{"compound": "quaternary Heusler MnFeCoGa", "method": "r2SCAN meta-GGA", "reflectance at a wavelength of 450 nm [%]": 48, "reflectance at a wavelength of 550 nm [%]": 58, "reflectance at a wavelength of 633 nm [%]": 54, "reflectance at a wavelength of 650 nm [%]": 54}
{"compound": "La2RhZn5", "space_group": "Cmcm", "method": "r2SCAN meta-GGA", "reflectance at a wavelength of 450 nm [%]": 56, "reflectance at a wavelength of 550 nm [%]": 59, "reflectance at a wavelength of 633 nm [%]": 64, "reflectance at a wavelength of 650 nm [%]": 65}
{"compound": "BaCuAl2", "space_group": "R-3m", "method": "r2SCAN meta-GGA", "reflectance at a wavelength of 450 nm [%]": 39, "reflectance at a wavelength of 550 nm [%]": 43, "reflectance at a wavelength of 633 nm [%]": 42, "reflectance at a wavelength of 650 nm [%]": 42}
{"compound": "Ca2Ir2GaGe3", "space_group": "Cm", "method": "r2SCAN meta-GGA", "reflectance at a wavelength of 450 nm [%]": 41, "reflectance at a wavelength of 550 nm [%]": 47, "reflectance at a wavelength of 633 nm [%]": 49, "reflectance at a wavelength of 650 nm [%]": 50}
{"compound": "MgAl2", "space_group": "I4_1/amd", "method": "r2SCAN meta-GGA", "reflectance at a wavelength of 450 nm [%]": 88, "reflectance at a wavelength of 550 nm [%]": 87, "reflectance at a wavelength of 633 nm [%]": 85, "reflectance at a wavelength of 650 nm [%]": 84}
{"compound": "YScCuZn", "space_group": "F-43m", "method": "r2SCAN meta-GGA", "reflectance at a wavelength of 450 nm [%]": 29, "reflectance at a wavelength of 550 nm [%]": 43, "reflectance at a wavelength of 633 nm [%]": 51, "reflectance at a wavelength of 650 nm [%]": 52}
{"compound": "YZrIr", "space_group": "Pnma", "method": "r2SCAN meta-GGA", "reflectance at a wavelength of 450 nm [%]": 43, "reflectance at a wavelength of 550 nm [%]": 43, "reflectance at a wavelength of 633 nm [%]": 47, "reflectance at a wavelength of 650 nm [%]": 47}
{"compound": "Mg3Ga2Sn", "space_group": "P4/mmm", "method": "r2SCAN meta-GGA", "reflectance at a wavelength of 450 nm [%]": 76, "reflectance at a wavelength of 550 nm [%]": 70, "reflectance at a wavelength of 633 nm [%]": 78, "reflectance at a wavelength of 650 nm [%]": 76}
{"compound": "ScAgSn", "space_group": "F-43m", "method": "r2SCAN meta-GGA", "reflectance at a wavelength of 450 nm [%]": 51, "reflectance at a wavelength of 550 nm [%]": 50, "reflectance at a wavelength of 633 nm [%]": 50, "reflectance at a wavelength of 650 nm [%]": 50}
{"compound": "Ca2Pd3PtSb4", "space_group": "P-4m2", "method": "r2SCAN meta-GGA", "reflectance at a wavelength of 450 nm [%]": 35, "reflectance at a wavelength of 550 nm [%]": 43, "reflectance at a wavelength of 633 nm [%]": 60, "reflectance at a wavelength of 650 nm [%]": 63}
{"compound": "Pd6Sb2P", "space_group": "P-62m", "method": "r2SCAN meta-GGA", "reflectance at a wavelength of 450 nm [%]": 49, "reflectance at a wavelength of 550 nm [%]": 56, "reflectance at a wavelength of 633 nm [%]": 58, "reflectance at a wavelength of 650 nm [%]": 58}
{"compound": "LaAu6Ga4", "space_group": "P-6m2", "method": "r2SCAN meta-GGA", "reflectance at a wavelength of 450 nm [%]": 57, "reflectance at a wavelength of 550 nm [%]": 58, "reflectance at a wavelength of 633 nm [%]": 67, "reflectance at a wavelength of 650 nm [%]": 67}
{"compound": "CaAuGe", "space_group": "Imm2", "method": "r2SCAN meta-GGA", "reflectance at a wavelength of 450 nm [%]": 51, "reflectance at a wavelength of 550 nm [%]": 50, "reflectance at a wavelength of 633 nm [%]": 45, "reflectance at a wavelength of 650 nm [%]": 45}
{"compound": "GaSbS", "space_group": "Cmc2_1", "method": "r²SCAN+rVV10", "reflectance at a wavelength of 450 nm [%]": 33, "reflectance at a wavelength of 550 nm [%]": 46, "reflectance at a wavelength of 633 nm [%]": 57, "reflectance at a wavelength of 650 nm [%]": 60}
{"compound": "Au4InGe", "space_group": "C2/m", "method": "r2SCAN meta-GGA", "reflectance at a wavelength of 450 nm [%]": 65, "reflectance at a wavelength of 550 nm [%]": 67, "reflectance at a wavelength of 633 nm [%]": 70, "reflectance at a wavelength of 650 nm [%]": 70}
{"compound": "Zr3ZnGa3", "space_group": "C2/m", "method": "r2SCAN meta-GGA", "reflectance at a wavelength of 450 nm [%]": 43, "reflectance at a wavelength of 550 nm [%]": 45, "reflectance at a wavelength of 633 nm [%]": 49, "reflectance at a wavelength of 650 nm [%]": 49}
{"compound": "Ti3Ta2C4", "space_group": "C2/m", "method": "r2SCAN meta-GGA", "reflectance at a wavelength of 450 nm [%]": 46, "reflectance at a wavelength of 550 nm [%]": 51, "reflectance at a wavelength of 633 nm [%]": 50, "reflectance at a wavelength of 650 nm [%]": 50}
{"compound": "LaPtSb", "space_group": "P6_3/mmc", "method": "r²SCAN+rVV10", "reflectance at a wavelength of 450 nm [%]": 43, "reflectance at a wavelength of 550 nm [%]": 41, "reflectance at a wavelength of 633 nm [%]": 49, "reflectance at a wavelength of 650 nm [%]": 50}
{"compound": "Ag2SbTe", "space_group": "Amm2", "method": "r2SCAN meta-GGA", "reflectance at a wavelength of 450 nm [%]": 53, "reflectance at a wavelength of 550 nm [%]": 49, "reflectance at a wavelength of 633 nm [%]": 62, "reflectance at a wavelength of 650 nm [%]": 65}
{"compound": "Sc2CoIr3Si4", "space_group": "P-4m2", "method": "r2SCAN meta-GGA", "reflectance at a wavelength of 450 nm [%]": 48, "reflectance at a wavelength of 550 nm [%]": 50, "reflectance at a wavelength of 633 nm [%]": 51, "reflectance at a wavelength of 650 nm [%]": 53}
{"compound": "Mg2In3Sn2", "space_group": "P-1", "method": "r2SCAN meta-GGA", "reflectance at a wavelength of 450 nm [%]": 86, "reflectance at a wavelength of 550 nm [%]": 86, "reflectance at a wavelength of 633 nm [%]": 85, "reflectance at a wavelength of 650 nm [%]": 85}
{"compound": "Th3Bi2N2", "space_group": "C2/m", "method": "r²SCAN+rVV10", "reflectance at a wavelength of 450 nm [%]": 45, "reflectance at a wavelength of 550 nm [%]": 42, "reflectance at a wavelength of 633 nm [%]": 42, "reflectance at a wavelength of 650 nm [%]": 42}
{"compound": "Sr2Zn3Al", "space_group": "Cm", "method": "r2SCAN meta-GGA", "reflectance at a wavelength of 450 nm [%]": 54, "reflectance at a wavelength of 550 nm [%]": 65, "reflectance at a wavelength of 633 nm [%]": 65, "reflectance at a wavelength of 650 nm [%]": 64}
{"compound": "Hf2FeRu", "space_group": "P4/mmm", "method": "r2SCAN meta-GGA", "reflectance at a wavelength of 450 nm [%]": 49, "reflectance at a wavelength of 550 nm [%]": 49, "reflectance at a wavelength of 633 nm [%]": 49, "reflectance at a wavelength of 650 nm [%]": 50}
{"compound": "Cu2Au3", "space_group": "I4/mmm", "method": "r2SCAN meta-GGA", "reflectance at a wavelength of 450 nm [%]": 51, "reflectance at a wavelength of 550 nm [%]": 62, "reflectance at a wavelength of 633 nm [%]": 71, "reflectance at a wavelength of 650 nm [%]": 74}
{"compound": "Ba2TiSe3S", "space_group": "Immm", "method": "r²SCAN+rVV10", "reflectance at a wavelength of 450 nm [%]": 28, "reflectance at a wavelength of 550 nm [%]": 37, "reflectance at a wavelength of 633 nm [%]": 40, "reflectance at a wavelength of 650 nm [%]": 41}
{"compound": "Ba3Al2Sn2", "space_group": "Immm", "method": "r2SCAN meta-GGA", "reflectance at a wavelength of 450 nm [%]": 46, "reflectance at a wavelength of 550 nm [%]": 43, "reflectance at a wavelength of 633 nm [%]": 41, "reflectance at a wavelength of 650 nm [%]": 42}
{"compound": "Nb2MoCr", "space_group": "Imma", "method": "r2SCAN meta-GGA", "reflectance at a wavelength of 450 nm [%]": 60, "reflectance at a wavelength of 550 nm [%]": 60, "reflectance at a wavelength of 633 nm [%]": 60, "reflectance at a wavelength of 650 nm [%]": 61}
{"compound": "Zr5AuIn4", "space_group": "P4/mmm", "method": "r2SCAN meta-GGA", "reflectance at a wavelength of 450 nm [%]": 45, "reflectance at a wavelength of 550 nm [%]": 46, "reflectance at a wavelength of 633 nm [%]": 48, "reflectance at a wavelength of 650 nm [%]": 48}
{"compound": "Rh2PtCu", "space_group": "I-4m2", "method": "r2SCAN meta-GGA", "reflectance at a wavelength of 450 nm [%]": 72, "reflectance at a wavelength of 550 nm [%]": 77, "reflectance at a wavelength of 633 nm [%]": 78, "reflectance at a wavelength of 650 nm [%]": 78}
{"compound": "Zr2Pd2Ga3", "space_group": "C2/m", "method": "r2SCAN meta-GGA", "reflectance at a wavelength of 450 nm [%]": 46, "reflectance at a wavelength of 550 nm [%]": 51, "reflectance at a wavelength of 633 nm [%]": 54, "reflectance at a wavelength of 650 nm [%]": 54}
{"compound": "Ta4Nb5Ru", "space_group": "P4/mmm", "method": "r2SCAN meta-GGA", "reflectance at a wavelength of 450 nm [%]": 52, "reflectance at a wavelength of 550 nm [%]": 56, "reflectance at a wavelength of 633 nm [%]": 63, "reflectance at a wavelength of 650 nm [%]": 64}